Calculated properties

ordered Sn₀.₇₅Ge₁.₂₅SiC (Cm); LDA (remark: doubtful: it includes the strain energy of another functional's geometry); ΔH_mix relative to Ge₂SiC (Pmn21) and Sn₂SiC (Pmn21): -10.39 meV atom⁻¹